Calculated properties

When a C atom (bonded to 3 F and C) of intact adsorbed CF3COOH on clean cubic TaN(100) in a distorted geometry (surface concentration Γ = 0.65 nm⁻²) is calculated with r2SCAN+rVV10 (remark: the thin slab distorts; the surface is metastable, as it has a lower form), the min. C-F bond distance is 1.34 angstrom, the longest C-F bond distance is 1.35 angstrom, the bond length d(C-C) is 1.52 angstrom and the Δz above the uppermost heavy atom of the adsorbate-free surface is 2.7 angstrom.
When a C atom (in C4F5; bonded to 2 F and 2 C) of reacted octafluorocyclobutane (split into C4F5 (on N and Si) and 3 × F (on Si)) on clean β-Si$_3$N$_4$(0001) surface (surface concentration Γ = 0.67 nm⁻²) is calculated with r2SCAN+rVV10 (remark: the surface is metastable, as it has a lower form; other products may be lower), the min. C-F bond distance is 1.31 angstrom, the longest C-F bond distance is 1.57 angstrom, the shortest C–C bond length is 1.45 angstrom, the largest bond length d(C–C) is 1.59 angstrom and the Δz above the uppermost heavy atom of the adsorbate-free surface is 1.9 angstrom.